Calculated properties

InP(110) (clean surface), N atom (bonded to 3 H, and to In of the surface) of intact adsorbed NH3, adsorbed at an areal density of 0.68/nm² by r2SCAN ΔSCF on r2SCAN+rVV10 geometries (remark: its lab check passed, but had no case like this) -> N 1s binding energy (referenced to the vacuum level of the adsorbate-free surface, calibrated to one measured line) 405.14 eV
CH on the Si-terminated (10-12) surface of NbSi2 precovered with 3.9 Cl/nm², slab area 1.53 × 10⁻¹⁴ cm² per cell by RPBE//rev-vdW-DF2 (remark: the same calculation in rev-vdW-DF2 missed its lab check on clean surfaces) -> reaction energy of formation from gaseous CH4 and gaseous H2 0.95 eV, change in adsorption energy relative to the clean surface (positive = weaker binding) -0.17 eV
β-Ga2O3, palladium replacing gallium, charge -1, spin 1, on the Ga site with 6 O at a mean 2.00 Å, about Cs symmetry, nucleus: Ga with 6 O at 1.95 to 2.10 Å, 3.1 Å from the atom with the most spin, mean of 2 alike by r2SCAN on HSE06 geometries (remark: the isotropic part lacks core polarization; in a test radical the isotropic part was over 25% off the all-electron value) -> Fermi contact term for ⁶⁹Ga -11.2 MHz, ⁶⁹Ga anisotropic hyperfine parameter b (A∥ = a + 2b) 0.31 MHz
a shorted capacitor of polar (Pca21) Hf0.5Zr0.5O2 (001) between N-ended TiN(111) electrodes, 8 cation planes thick, ordered alloy, rock-salt TiN strained to fit the film, abrupt single-domain model, polarization counted from cubic fluorite, with 1/2 O added for each outermost cation at its top interface, polarized away from the top interface by TASK on r2SCAN+rVV10 geometries (remark: not checked against measurements; an electrode reconstructed) -> out-of-plane electric field in the film (negative when opposite to the polarization) 7.5 MV/cm